DFT results

Calculations on Mo(NMe2)4 adsorbed on α-cristobalite SiO2(101) with 2.4 OSiMe3 and 2.4 OH per nm² (coverage 0.61 per nm², intact) with r2SCAN+rVV10 (remark: not checked against measurements; one of several forms of this termination) yield a ΔE_ads (negative means binding) of -0.62 eV. With r2SCAN with HSE06 band edges, we obtain for Y incorporated on the C sublattice in 4H-SiC (2a site, CN = 4 (Si), d_avg = 1.89 Å) (remark: less sure for a partly filled d or f shell; the host's gap may be too narrow; this method missed its lab check) a charge-state transition level (2+/+) referenced to the VBM of 2.10 eV, a charge-state transition level (2+/+) under the CBM of 1.04 eV, a charge-state transition level (+/-) referenced to the VBM of 2.61 eV and a charge-state transition level (+/-) under the CBM of 0.53 eV. With LAK on r2SCAN geometries, we obtain for an In atom (bonded to 6 O; 2.72 Å from the defect) at interstitial H (charge +1; as a hydroxyl; nearest metals In at 2.7 Å, In at 2.7 Å, Ga at 2.9 Å, In at 3.6 Å and Ga at 4.0 Å) in amorphous InGaZnO4 of low density (5.53 g/cm³) (remark: such values missed their lab check, which had only other elements; a learned potential made the glass) a nuclear quadrupole interaction constant C_Q(¹¹⁵In) of 214 MHz. Calculations on atomic Br adsorbed on bare Ru(0001) (coverage 0.99 per nm²) with rev-vdW-DF2 yield a minimum Br-Ru distance between adsorbate Br and surface Ru of 2.59 Å. With r2SCAN+rVV10, we obtain for the etch step H(g) → H (on its neighbour Si), with none of the surface's bonds parted (the first reaction of H• near the Si-Si back bond of (*Si)2SiH2; once the site has reacted with 1 H2) on mono-H-terminated Si(100)-(2×1) (one H bonded to each dimer atom) (A = 1.18 nm² per surface cell) a length of the newly formed Si-H bond in the product of 1.57 Å. With r2SCAN+rVV10, we obtain for the ligand transfer Cl* + BBr3 → Br* + BClBr2, which hands Br to a top Hf atom (originally bonded to 4 O and 3 Cl) on chlorine-terminated m-HfO2(-111) with a Cl surface density of 9.2 nm⁻² (A = 1.31 nm² per surface cell) (remark: a far lower form of the product probably exists; includes the strain of a crowded layer) a ZPE(separated products) − ZPE(separated reactants) of 0.00 eV. Calculations on CH2OH(a) → CHOH(a) + H(a) on the Al-terminated (100) face of RuAl with rev-vdW-DF2 (remark: this method missed its lab check) yield a barrier height from the adsorbed reactant to the transition state of 1.95 eV. With PBEsol ΔSCF on r2SCAN+rVV10 geometries, we obtain for a surface Al atom (bonded to 4 O; 2.4 Å below the adsorbate-free surface's top heavy atom) beside reacted TiCl4 (split into Cl3Ti (on Al and O) and Cl (on Al)) on bare a-Al2O3 (surface coverage 0.90 nm⁻²) (remark: its lab check passed, but had no case like this; one small patch, and a learned potential made the glass; its calibration, in a metal, may not carry over; other products may be lower) a BE(Al 2p3/2) relative to E_vac of the surface prior to adsorption (single-line experimental calibration) of 80.16 eV. With r2SCAN-D4/SMD//B3LYP-D4, we obtain for the reaction HF + SiF2(OH)(CH2SiH3) → SiH3(CH3) + SiF3(OH) in aqueous solution (purely implicit solvation in pure water, undissociated molecules at 1 M) (remark: checked against only a few measurements; the continuum hydrates HF too weakly) a ΔrG(25 °C) of -116.5 kJ mol⁻¹. With DFT-r2SCAN, we obtain for AlN in P63mc (wurtzite structure, in tension along [2-1-13], other stresses relaxed) a volume strain εV in tension at ε = 15% of 7.3 %, a volume strain εV in tension at ε = 17.5% of 8.3 %, a volume strain εV in tension at ε = 20% of 9.1 %, a volume strain εV in tension at ε = 22.5% of 9.7 %, a volume strain εV in tension at ε = 24.2% of 9.3 % and a volume strain εV in tension at ε = 25% of 9.3 %. With DFT-r2SCAN, we obtain for P at the Σ5 (001) twist boundary in face-centred cubic Cu (Cu-site substitution at the loosest site, GB area per solute 0.64 nm²) (remark: this method missed its lab check) a segregation energy relative to a substitutional site in bulk Cu (negative = favorable segregation) of 0.06 eV. Calculations on a heterobilayer with SnS2 on top of polar CuInP2Se6 (SnS2 on the polar layer's Cu-free face, √3×√3 on 1×1 cells twisted by 30°, polar layer strained to fit with its dipole pointing away from the interface) with optB86b-vdW (remark: not checked against measurements) yield a VBM relative to the vacuum level above of -5.930 eV and a conduction band edge with respect to the vacuum level above the slab of -5.346 eV.